Calculated properties

Within HSE06, TiSb3P [Pm, monoclinic] (+2% uniaxial strain along [010]) is found to have a DOS within ~0.2 eV of E_F of 0.474 states/eV per atom and a uniaxial stress (tension positive) of 1.384 GPa.